Computed values

Compound, Symmetry, Case, Method, Remark, Result
MoSi2 (molybdenum disilicide), "I4/mmm, tetragonal", "(001) cleavage with Ge replacing Si atoms at the fracture plane, C11b structure, 2.44 Ge per nm² or 1 per 4 primitive cells of the plane, charge-neutral cell, cleaved between atomic planes 1.33 Å apart, Si-terminated on both sides", r2SCAN meta-GGA, -, traction at a rigid opening displacement of 0.25 Å 25.9 GPa; traction at a rigid opening displacement of 0.45 Å 32.7 GPa; traction at a rigid opening displacement of 0.58 Å 33.6 GPa; traction at a rigid opening displacement of 0.65 Å 33.4 GPa; traction at a rigid opening displacement of 0.9 Å 30.1 GPa; traction at a rigid opening displacement of 1.4 Å 17.2 GPa
4H-SiC (P63mc) with Be on 6.25% of the C sites (3.0×10²¹ cm⁻³), -, "periodic array of neutral dopants, site beside 4 Si (quasi-cubic), at the undoped r2SCAN lattice, site symmetry 3m, no spin-orbit coupling", r2SCAN meta-GGA, "not checked against measurements; another form is close in energy, and other methods may prefer it; the valence band edge is ill-defined", theoretical band center of the third-lowest majority-spin impurity band in the gap above the VBM 1.35 eV; theoretical bottom of the third-lowest majority-spin impurity band in the gap (above the valence band edge) 0.77 eV; theoretical top of the third-lowest majority-spin impurity band in the gap (above the valence band edge) 2.05 eV; occupancy of the 3rd-lowest majority-spin in-gap impurity band 33 %; share on Be of the third-lowest majority-spin impurity band in the gap 30 %; share on Be's neighbors of the third-lowest majority-spin impurity band in the gap 36 %
Li diffusing along the Σ11 (113)[1-10] STGB of fcc Rh, -, -, RPBE, the same calculation in r2SCAN missed its lab check, solute segregation energy from the preferred site in bulk rhodium (negative for binding) -0.13 eV
"atomic H on IrSi(011) (axes b < a < c, Si-terminated) precovered with 5.1 OH per square nanometre", -, lateral cell area: 1.57 nm², rev-vdW-DF2, -, smallest bond length between H of the adsorbate and Ir of the surface 1.60 Å
In-Zn-O in the amorphous phase (In:Zn at. ratio 1:2), -, "O atom (bonded to 1 In and 2 Zn; 3.73 Å from the defect) at interstitial H (charge -1; as a hydroxyl; nearest metals Zn at 2.3 Å, In at 2.4 Å, Zn at 2.5 Å, Zn at 2.6 Å and In at 3.1 Å)", r2SCAN meta-GGA, "such values missed their lab check; a learned potential made the glass; it may ionize in a larger cell; metals trap two of the electrons, and in HSE06 such forms are almost never as stable as charge +1; includes a lasting rearrangement of the glass", ¹⁷O quadrupolar coupling constant C_Q 4.55 MHz; asymmetry parameter of the nuclear quadrupole interaction 0.37
Ga-Zn-O in the amorphous phase (Ga:Zn at. ratio 2:1), -, "H atom (neighbours Ga at 1.56 Å (which has 3 O), Ga at 2.04 Å (4 O); nearest O at 2.35 and 2.44 Å) at interstitial H (charge -1; as H on metal; nearest metals Ga at 1.6 Å, Ga at 2.0 Å, Ga at 2.5 Å, Ga at 3.1 Å and Zn at 3.4 Å)", LAK on r2SCAN geometries, "such values missed their lab check, which had only other elements; a learned potential made the glass; usually not the lowest form at this charge", C_Q(²H) 0.092 MHz; asymmetry parameter of the nuclear quadrupole interaction 0.10
amorphous In-Ga-Zn oxide (In:Ga:Zn = 1:2:1), -, "Ga atom (bonded to 5 O; 3.73 Å from the defect) at an O vacancy with one H 3.9 Å away (charge -1; as H on metal; the missing O was bonded to 1 In and 2 Ga; the metals nearest to the vacant site are In at 1.4 Å, Ga at 1.7 Å, Zn at 2.2 Å, Ga at 2.8 Å and Zn at 3.6 Å)", r2SCAN meta-GGA, "such values missed their lab check; a learned potential made the glass; metals trap two of the electrons, and in HSE06 such forms are almost never as stable as charge +1", NQCC C_Q for Ga-71 -16.6 MHz; asymmetry parameter of the nuclear quadrupole interaction 0.30
α-cristobalite SiO2(101) with 4.9 single silanols per nm², -, "band of the bend of OH bonded to Si (mixed with the Si-O stretch of OH bonded to Si; motion of the slab's own bonds; 2 modes per cell) at the reacting site before the step O-H* + HfCl4 → O-HfCl3* + HCl, 1.6 nm² cell", rev-vdW-DF2, such values missed their lab check in r2SCAN+rVV10, ω_harm (intensity-weighted mean) 977 cm-1
interstitial hydrogen close to the interface of a-HfO2 on 1L WS2, -, "5.6 Å into the amorphous HfO2 from interface 2, bonded to 1 O at charge +1, bonded to 3 Hf at charge -1, Fermi level at the VBM of monolayer WS2, against H2 molecules", HISS, "one site in one model; the H stays a proton, with its electrons on the stack's own atoms; not checked against measurements", "ΔE_f, charge state 0 2.56 eV"
In-Ga-O in the amorphous phase (In:Ga at. ratio 1:1), -, "O atom (neighbours In at 2.08 Å (which has 5 O), In at 2.10 Å (6 O), In at 2.13 Å (5 O); 2.38 Å from the defect) at an O vacancy (charge +2; the missing O was bonded to 3 In and 1 Ga; nearest metals In at 2.1 Å, Ga at 2.2 Å, In at 2.3 Å, In at 2.6 Å and Ga at 3.4 Å), 1 eV broadening, energies calibrated against the measured ZnO peak", r2SCAN with half a core hole, such values missed their lab check; a learned potential made the glass, O K-edge onset energy (σ = 0.25 Mb) 531.03 eV; normalized first moment of the O K-edge XAS spectrum over 528–548 eV 538.82 eV; O K-edge NEXAFS peak position (1st of 3) 532.8 eV; O K-edge NEXAFS peak energy (2nd peak out of 3) 538.8 eV; O K-edge XANES peak position (peak 3 of 3) 546.1 eV
initially adsorbate-free 4H-SiC(11-20) bearing 3.7 adsorbed HBr per nm², -, "reaction HBr(g) → HBr(surface, split or whole), A = 1.07 nm² per surface cell", r2SCAN+rVV10, this method missed its lab check on metals, mean differential reaction energy over the range from zero to this coverage -3.55 eV; average reaction energy from 0.9 per nm² to this coverage -3.59 eV
a-TiSi2O6, -, "one Kr atom, at one cell's bottleneck, in a ring of 3 Ti, 4 Si and 7 O atoms, centred 2.19 Å from the nearest atom of the undisturbed glass, closest contact Kr to O 2.66 Å", r2SCAN+rVV10, not checked against measurements; a learned potential made the glass; counted from a lower form of the glass, "overall diffusion barrier along the optimal minimum-energy path (MEP) through the glass, referenced to the lowest-energy site 1.93 eV"
a shorted capacitor of tetragonal (P4mm) BaTiO3 (001) between Pt(001) electrodes, -, "17 cation planes thick, ending in TiO2, fcc Pt strained to fit the film, abrupt single-domain model, with Sn in place of all the outermost cations at its top interface, polarized toward the top interface, at the interface that the polarization points away from", r2SCAN+rVV10, not checked against measurements, "density of atomic contacts across the interface between film-side O and electrode-side Pt 12.7 per nm²; minimum d(O–Pt) across the interface (film O, electrode Pt) 2.10 Å; average O(film)–Pt(electrode) contact distance 2.10 Å; density of atomic contacts across the interface between film-side Ti and electrode-side Pt 25.4 per nm²; minimum d(Ti–Pt) across the interface (film Ti, electrode Pt) 2.95 Å; average Ti(film)–Pt(electrode) contact distance 2.95 Å"
amorphous In-Zn oxide (In:Zn = 1:3), -, "In atom (bonded to 4 O; 2.50 Å from the defect) at interstitial H (charge -1; as H on metal; nearest metals Zn at 1.7 Å, In at 1.9 Å, Zn at 2.2 Å, In at 2.5 Å and Zn at 2.9 Å)", HSE06 on r2SCAN geometries, "such values missed their lab check, which had only other elements; a learned potential made the glass; usually not the lowest form at this charge", quadrupole coupling constant C_Q of ¹¹⁵In 290 MHz
Ni(111) with 1.2 Cl per nm² on its terrace, -, "etch step *NiCl + *Cl → NiCl2(g) (the Ni is an adatom, and takes Cl from the terrace), 0.83 nm² cell", RPBE//r2SCAN+rVV10, not checked against measurements; a higher saddle may lie on the way; the open-shell product is less sure, overall barrier including desorption (largest rise from any state to a later one) 1.85 eV
SiI2OCH(CH3)2* → SiIOCH(CH3)2* + I* on Si/Ti-terminated Ti5Si3(0001), -, -, rev-vdW-DF2, not checked against measurements; the program warned about an electronic state, "reaction energy E_rxn, non-interacting separate adsorbates -1.39 eV"
NiSi2, Fm-3m, "Sn on Ni's site, rich limits set by the pure elements or spontaneous vacancies, ignoring other compounds", r2SCAN meta-GGA, not checked against measurements, dissolution energy of Sn from bulk Sn (Ni-rich) 5.04 eV; dissolution energy of Sn from bulk Sn (Si-rich) 4.71 eV
clean Cu(111), -, "intact adsorbed RuCpEt(CO)2, surface coverage 1.14 nm⁻²", r2SCAN on r2SCAN+rVV10 geometries, -, work function after adsorption 3.55 eV
argutite (germanium dioxide), -, "C incorporated on the O sublattice, q = -1, S = 1/2, no electron-phonon scattering, defect density 1e20 cm⁻³, orientational average", r2SCAN + T-matrix and Boltzmann transport, this method missed its lab check on dopants that give free carriers; leaves out scattering by the defect's spin or reorientation, "κ_L (300 K, defect mass perturbation only) 53.3 W/(m K)"
reaction Ru(PhEt)(chd)* → Ru(cyclo[CH2CHCHCHCHCH])(PhEt)* + H* on Ru(10-15) precovered with 5.9 O per nm², -, "1.69 nm² cell, PhEt: ethylbenzene, chd: 1,3-cyclohexadiene", RPBE//rev-vdW-DF2, "the layer rearranges into a higher form than its reference, and a lower one may exist; the search may have missed a lower arrangement of the layer; the top lies below the separated reactants or products", "E_TS relative to the gas-phase reactant 0.20 eV; change in transition-state energy from the clean surface, with both energies relative to the gas 2.19 eV"
amorphous Ga2O3, -, "Ga atom (bonded to 4 O at 1.79 to 1.91 Å), pristine, quenched model 8", r2SCAN with semicore states, such values missed their lab check; a learned potential made the glass, NQCC C_Q for Ga-71 21.5 MHz
anatase TiO2 co-doped with 1 Gd and 1 Ta on Ti sites per 16 formula units, -, "space group P1, lowest-energy configuration sampled, fully relaxed at zero pressure, a ≤ b in the parent anatase frame, single domain, strain held fixed, 0 K", DFT-LDA, "the same calculation in r2SCAN+rVV10 missed its lab check; a very soft mode makes the permittivity uncertain along one axis; the cell is polar, so this may be a frozen ferroelectric's response", mean static relative permittivity 55.9; static ε_r (E ∥ a) 92.9; b-axis static dielectric constant 47.4; static permittivity parallel to the c axis 27.5
SiHI2* on Co/Si-terminated CoSi(100) precovered with 8.5 Cl*/nm², -, lateral cell area: 1.17 nm², rev-vdW-DF2, "this method missed its lab check on clean surfaces; the surface itself rearranges; the layer rearranges into a higher form than its reference, and a lower one may exist", "reaction energy to form it from the gases HI, SiH4 and H2 -0.47 eV; E_ads − E_ads(clean surface), positive if weaker 3.38 eV"
(0001) face of beta-Si3N4 bearing 6.0 NH2 and 6.0 NH species per square nanometre, -, "N atom (in H5N2Si; bonded to 2 H and N) of the adsorbed product of the step N-SiH2Cl* + N2H4 → N-SiH2(NHNH2)* + HCl (earlier: SiH2Cl2 binds at N-H and loses Cl as HCl), surface coverage 0.67 nm⁻²", r2SCAN ΔSCF on r2SCAN+rVV10 geometries, not checked against measurements; the product may have lower forms, ΔE_B(N 1s) relative to N coordinated by 2 H and one N in N2H4 gas -1.79 eV; N 1s BE shift due to initial-state effects (ref. N bound to 2 H and N in N2H4 vapour) -0.26 eV; ΔBE_final-state(N 1s) vs. N bonded to 2 H and N in N2H4(g) -1.53 eV